1. Ta3WO8 in I4/mmm: HSE06 hybrid DFT density of states within about 0.4 eV of the Fermi level 0.631 states/eV per atom
2. tetragonal V2CrMo in P4/mmm: rSCAN density of states within about 0.2 eV of the Fermi level 0.842 states/eV per atom, mean Fermi velocity 5.154 10⁵ m/s